Simulation summary

* amorphous InGaZnO$_4$ (quenching rate = 3 K/ps) containing one interstitial O$_2$ molecule, at a site beside a void where it rests at charge 0 as a triplet O2 molecule, with O bonded to no metal, and O bonded to no metal: HISS (remark: a learned potential made the glass; not checked against measurements, and a related check on crystals missed; one site in one model) (2-/0) level's depth below the conduction band minimum 1.03 eV, (-/0) level's depth below the conduction band minimum 1.25 eV, (2-/-) level's depth below the conduction band minimum 0.82 eV